AlGa4Ir (I4/mcm)
functional: vdW-DF3-opt1
remark: doubtful: it includes the strain energy of another functional's geometry
energy of formation: -0.3 eV/atom

ordered TiSi0.75Ge0.25 (P2/m)
functional: r2SCAN
lattice constant a: 4.305 Å
lattice constant b: 3.644 Å
lattice constant c: 7.576 Å
β of the conventional cell: 93.45 °

ordered YSc2Al1.5In0.5N5 (C2/m)
functional: LDA
remark: doubtful
mean electron mass: 0.45 m_e

W4MoS7Se3 (Cm), sheet, 2 layers
functional: r2SCAN+D3(BJ)
remark: doubtful
electron affinity: 4.2 eV